Simulation summary

We ran HSE06 on F on O's site in monoclinic HfO2 (space group P21/c) (charge 0, spin 1/2, on the O site with 3 Hf at a mean 2.08 Å, about C1 symmetry, nucleus: Hf with 6 O at 2.07 to 2.27 Å and 1 F at 2.21 Å, with the most spin) (remark: hardly checked against measurements for such a metal; the orbital term is left out, and may be large; the isotropic part lacks core polarization) and found that its ¹⁷⁷Hf isotropic hyperfine parameter a_iso is -12.3 MHz and its dipolar ¹⁷⁷Hf hyperfine coupling constant T (A∥ = a_iso + 2T) is 7.26 MHz.